Crystal & Space group & System & Theory & Ionisation energy [eV] \\
\hline
Sn2Ge3C & #156 & (11-20)-oriented surface, film thickness 7.9 Å & optB88-vdW & 4.4 \\
ZnNbF6 & R-3 & (11-20) surface, 10.5 Å film & r²SCAN+rVV10 & 4.1 \\
ordered In0.2Ga0.8P & #160 & (11-20)-oriented surface, film thickness 5.9 Å & HISS & 6.1 \\
Sr2TeBr2 & R-3m & sheet, 3 layers & HSEsol+SOC & 6.2 \\